Simulation summary

crystal  case  functional  remark  ²⁷Al Fermi contact coupling A_iso [MHz]  ²⁷Al anisotropic hyperfine constant b (A∥ = a + 2b) [MHz]
theta-aluminum oxide  complex of an oxygen monovacancy and an aluminum monovacancy, charge -2, spin 1/2, on the Al site with 4 O at a mean 1.77 Å and the O site with 3 Al at a mean 1.83 Å, about Cs symmetry, nucleus: Al with 5 O at 1.85 to 1.99 Å, with the most spin, mean of 2 alike  DFT-HSE06  the isotropic part lacks core polarization  316  18.9